Calculated properties

Task: estimate the PBE+D4 result for ordered Ga0.8Al0.2P [Imm2] (remark: doubtful).
Answer: m_e* 0.32 mₑ

Q: What does r2SCAN meta-GGA give for O3TiZn [Pna21] (remark: doubtful)?
A: The m_e* is 1.88 mₑ.

Q: What does DFT (PBEsol) give for Cu2NP3Rb2Ti2 [Fmm2]?
A: The m_e* is 1.01 mₑ.

Q: What does PBE+D3(BJ) give for a two-dimensional crystal of SSe5Sn3 [Cm] (4 layers thick) (remark: doubtful)?
A: The m_e* is 0.40 mₑ.

Task: estimate the DFT (PBEsol) result for CaLi4O14PbTa4 [Cmmm].
Answer: m_e* 0.43 mₑ

Task: estimate the vdW-DF-cx result for Al4InN6Sc [Cm].
Answer: m_e* 0.68 mₑ

Q: What does rev-vdW-DF2 give for a two-dimensional crystal of Bi4GeSnTe8 [C2/m] (1-layer)?
A: The m_e* is 0.10 mₑ.

Task: estimate the r²SCAN+rVV10 result for SnHfGe2O8 [P2].
Answer: m_e* 0.31 mₑ

Q: What does DFT (PBEsol) give for Al2GaN6ScY2 [C2]?
A: The m_e* is 0.36 mₑ.

Task: estimate the DFT (PBE) result for MnTiI6 [R3] (remark: doubtful).
Answer: m_e* 0.81 mₑ

Q: What does DFT-LDA give for a two-dimensional crystal of 2H-CdI2 [P-3m1] (1-layer)?
A: The m_e* is 0.46 mₑ.

Q: What does LDA+U give for a two-dimensional crystal of CdCl4Mn [C2/m] (1-layer)?
A: The m_e* is 0.46 mₑ.